When NaNb3Te4O16 in P21/m is calculated with TASK, the calculated excess of the least direct gap over the band gap in TASK is 0.02 eV.
When Ba<sub>3</sub>Sb<sub>2</sub>O in Pbam is calculated with TASK, the calculated excess of the least direct gap over the band gap in TASK is 0.08 eV.
When ZnMoO<sub>4</sub> (zinc molybdate) in P2/c is calculated with TASK, the calculated excess of the least direct gap over the band gap in TASK is 0.06 eV.
When Sc<sub>2</sub>ZnS<sub>4</sub> in Fd-3m is calculated with TASK, the calculated excess of the least direct gap over the band gap in TASK is 0.00 eV.
When ordered Mg<sub>0.2</sub>Cd<sub>0.8</sub>O in I-4 is calculated with TASK, the calculated excess of the least direct gap over the band gap in TASK is 0.00 eV.
When BaZnO<sub>2</sub> (barium zincate) in P3<sub>1</sub>21 is calculated with TASK, the calculated excess of the least direct gap over the band gap in TASK is 0.02 eV.
When MoLu<sub>2</sub>O<sub>6</sub> in C2/c is calculated with TASK, the calculated excess of the least direct gap over the band gap in TASK is 0.00 eV.
When In<sub>4</sub>GeSe<sub>4</sub> in Pa-3 is calculated with TASK, the calculated excess of the least direct gap over the band gap in TASK is 0.00 eV.
We ran TASK on Na<sub>2</sub>SiO<sub>3</sub> (sodium metasilicate) in Cmc2<sub>1</sub> and found that its calculated excess of the least direct gap over the band gap in TASK is 0.21 eV.
When TbSF in P4/nmm is calculated with TASK (remark: 4f levels left out), the calculated excess of the least direct gap over the band gap in TASK is 0.00 eV.
When SbSiSe in P-1 is calculated with TASK, the calculated excess of the least direct gap over the band gap in TASK is 0.44 eV.
We ran TASK on CsSb<sub>2</sub>F<sub>7</sub> in C2/c and found that its calculated excess of the least direct gap over the band gap in TASK is 0.03 eV.
When Ti<sub>2</sub>CaO<sub>5</sub> in Pmmn is calculated with TASK, the calculated excess of the least direct gap over the band gap in TASK is 0.00 eV.
We ran TASK on Al<sub>2</sub>ZnGeN<sub>4</sub> in Pmn2<sub>1</sub> and found that its calculated excess of the least direct gap over the band gap in TASK is 0.00 eV.
We ran TASK on Pd<sub>2</sub>BaS<sub>4</sub> in P2<sub>1</sub>/m and found that its calculated excess of the least direct gap over the band gap in TASK is 0.13 eV.
When SnCdCu<sub>2</sub>TeSe<sub>3</sub> in Cm is calculated with TASK, the calculated excess of the least direct gap over the band gap in TASK is 0.00 eV.
We ran TASK on SbSe<sub>2</sub> in C2/m and found that its calculated excess of the least direct gap over the band gap in TASK is 0.04 eV.
We ran TASK on Sr<sub>3</sub>GeO<sub>5</sub> in I4cm and found that its calculated excess of the least direct gap over the band gap in TASK is 0.00 eV.
We ran TASK on TiLiRbF<sub>6</sub> in P2<sub>1</sub>/c and found that its calculated excess of the least direct gap over the band gap in TASK is 0.00 eV.
When CuKO in I4/mmm is calculated with TASK, the calculated excess of the least direct gap over the band gap in TASK is 0.08 eV.
We ran TASK on ordered AgIn<sub>0.5</sub>Ga<sub>0.5</sub>O<sub>2</sub> in P-3m1 and found that its calculated excess of the least direct gap over the band gap in TASK is 0.85 eV.
We ran TASK on BeSiSb<sub>2</sub> in I-42d and found that its calculated excess of the least direct gap over the band gap in TASK is 0.47 eV.
We ran TASK on TaCuRb<sub>2</sub>Se<sub>4</sub> in Fddd and found that its calculated excess of the least direct gap over the band gap in TASK is 0.12 eV.
When CdI2-type silicon disulfide is calculated with TASK, the calculated excess of the least direct gap over the band gap in TASK is 0.64 eV.
When Cd3Ga2Ge3O12 in Ia-3d is calculated with TASK, the calculated excess of the least direct gap over the band gap in TASK is 0.03 eV.
We ran TASK on ScCuBa<sub>2</sub>O<sub>4</sub> in P4/mmm and found that its calculated excess of the least direct gap over the band gap in TASK is 0.06 eV.
When LiCl in P63mc is calculated with TASK, the calculated excess of the least direct gap over the band gap in TASK is 0.00 eV.
When Ba<sub>2</sub>OTe in P4/nmm is calculated with TASK, the calculated excess of the least direct gap over the band gap in TASK is 0.00 eV.
We ran TASK on Nb<sub>2</sub>O<sub>5</sub> (niobium pentoxide) in C2 and found that its calculated excess of the least direct gap over the band gap in TASK is 0.60 eV.
We ran TASK on CdSiAsP in Cc and found that its calculated excess of the least direct gap over the band gap in TASK is 0.00 eV.
We ran TASK on orthorhombic lanthanum dititanate in Cmc2<sub>1</sub> and found that its calculated excess of the least direct gap over the band gap in TASK is 0.14 eV.
When Cs4HfO4 in P21/c is calculated with TASK, the calculated excess of the least direct gap over the band gap in TASK is 0.09 eV.